Simulation summary

When Zn$_3$InAlSe$_6$ [R3] is calculated with DFT-r2SCAN, the mean electron mass is 0.17 m_e.

When In$_3$AlSb$_4$ [Pmm2] is calculated with DFT-PBEsol, the energy relative to the I-42m order is 2.325 meV/atom.

We ran SOGGA on Gd$_2$S$_2$Te [P$\bar{3}$m1] (at the lattice parameters of Ac$_2$S$_2$Te) and found that its calculated band gap is 0.7 eV.

When BaNdMn2O6 [P4/mmm] is calculated with PBEsol+DMFT, the largest lasting moment of a d shell in the paramagnet is 3.375 μB and the largest instantaneous moment of a d shell is 3.556 μB.

When Cu2ZnGeS2Te2 [C2] (+2.4% biaxial strain in the (001) plane, other dimensions held) is calculated with PBEsol+D3(BJ), the energy relative to the unstrained cell is 13.05 meV/atom and the mean in-plane stress, positive in tension is 3.693 GPa.

When In3GaAs2Sb2 [Fmm2] (+0.75% biaxial strain in the (001) plane) is calculated with DFT-PBEsol, the lattice constant a is 8.796 Å, the lattice constant b is 8.842 Å, the lattice constant c is 12.29 Å, the density is 5.613 g/cm³, the mean distance to the nearest neighbour is 2.604 Å and the shortest distance from In to its first shell of neighbours is 2.661 Å.

We ran rev-vdW-DF2 on Ga$_3$B$_4$N$_4$P$_3$ [R3m] (external pressure of 1.5 GPa) and found that its calculated band gap is 0.0 eV.

When CoNiCuAl$_2$ [P3m1] (external pressure of 12 GPa) is calculated with DFT-PBEsol, the density of states within about 0.2 eV of the Fermi level is 0.531 states/eV per atom.

When HfCoGe [Pnma] (uniaxial strain ε = +0.5% along [010]) is calculated with DFT-r2SCAN, the longest distance from Hf to its first shell of neighbours is 3.469 Å and the mean transverse strain is -0.171 %.

We ran DFT-r2SCAN on RbSbV2O6 [I-42m] (at 6 GPa) and found that its net moment is 0.2 μB/atom.

We ran DFT-PBEsol on WP$_4$ [C2/c] and found that its energy of formation is -0.3 eV/atom.

When TlBiS [C2/m] is calculated with r²SCAN+D3(BJ) (remark: doubtful), the mean distance from the Tl site to its 4 nearest neighbours is 3.063 Å.